First-principles data

## a-Al<sub>2</sub>O<sub>3</sub> with surface OH (rearranged structure) after OH → Cl exchange at 1.8 sites/nm², in-plane supercell area: 1.11 nm2
r2SCAN+rVV10 results
remark: a rebuilt layer, which a real surface needn't reach; one patch of a glass that a learned potential made
number of broken back bonds in the cell: 9

## hydroxylated monoclinic HfO<sub>2</sub>(001) with 7.6 μ-OH per nm², after adsorbing 1.9 HCl/nm², in-plane supercell area: 1.05 nm2
r2SCAN+rVV10 results
number of broken back bonds in the cell: 0.0

## initially bare (10-10) surface of AlN after replacing 4.3 N per nm² with 3 Cl each, in-plane supercell area: 0.93 nm2
r2SCAN+rVV10 results
remark: a rebuilt layer, which a real surface needn't reach
number of broken back bonds in the cell: 2

## clean InP(110) surface after uptake of 16.3 F atoms/nm², in-plane supercell area: 1.47 nm2
r2SCAN+rVV10 results
remark: a rebuilt layer, which a real surface needn't reach
number of broken back bonds in the cell: 8